Simulation summary

gas-phase dissociation SeEtCl → SeCl + C2H5 / CCSD(T)//ωB97X-D3(BJ) (remark: not checked against measurements) / bond dissociation energy at 0 K 2.61 eV
tetragonal Al3Hf (I4/mmm, #139), Hf-site vacancy, D0₂₂ phase / PBEsol + dilute-defect thermodynamics with r2SCAN vibrations (remark: the same calculation in r2SCAN missed its lab check on diffusion in compounds) / log10 of the equilibrium concentration per lattice site at 400 °C (stoichiometric crystal) -13.7 / log10 of the equilibrium concentration per lattice site at 400 °C (0.2 at.% excess Al) -6.1 / log10 of the equilibrium concentration per lattice site at 400 °C (0.2 at.% excess Hf) -18.3